When Pt on the Pd site in rhombohedral Ba-Pd-Cu compound Ba8Pd3Cu in R-3m (substitution level 1/6) is calculated with HSE06, the electronic DOS in a window of about ±0.4 eV centered on the Fermi energy is 0.650 states/eV per atom.